Crystal  Functional  Remark  Thermodynamic threshold energy at 0 K [eV]
gas-phase dissociative electron attachment e⁻ + NbEtCl4 → NbCl4 + C2H5⁻  PBE0-D3(BJ)//ωB97X-D3(BJ)  not checked against measurements  1.89